1. In2Ga2BAs5 [I-4m2]: GGA-PBEsol bulk elastic modulus 70 GPa
2. Ni2B [I4/mcm, #140]: GGA-PBEsol density of states N(E) averaged over approximately EF ± 0.4 eV 0.644 states/eV per atom
3. ordered In0.8Ga0.2As0.8Sb0.2 (010) surface [Cm, #8], 6.5 Å slab: r²SCAN valence band maximum below the vacuum level 5.1 eV
4. PdRb2H4 (100) surface [I4/mmm, #139], 12.0 Å slab: r²SCAN surface energy γ 0.2 J/m^2